Simulation summary

Al2PAs [I-42d] by HSE06 hybrid DFT -> theoretical bandgap 2.17 eV